Task: estimate the r2SCAN ΔSCF on r2SCAN+rVV10 geometries result for a surface O atom (bonded to H and Zn, and to W of the adsorbate; 0.8 Å above the adsorbate-free surface's top heavy atom) beside the adsorbed product of the step O-H* + WF6 → O-WF5* + HF on hydroxylated wurtzite ZnO(0001) (5.6 bridging OH/nm²) (surface coverage 0.92 nm⁻²) (remark: its lab check passed, but had no case like this; the slab has an unscreened polarization field; the product may have lower forms; less sure, as electrons probably drifted into a level that the hole pulls down).
Answer: final-state (screening) contribution to the O 1s binding energy shift from the substrate line 1.23 eV